With ωB97M-V/SMD//B3LYP-D4 with no outer waters, we obtain for [Co(C2H8N2)(OH)(H2O)3]2+ in water (octahedral, singlet, ligand bound by 2 amine N; ligand, in any protonation state: ethylenediamine) a Wiberg bond order from Co to the ligand's amine N of 0.49, a Wiberg bond order from Co to hydroxide of 0.58, a lowest Wiberg bond order from Co to water of 0.23 and a highest Wiberg bond order from Co to water of 0.26.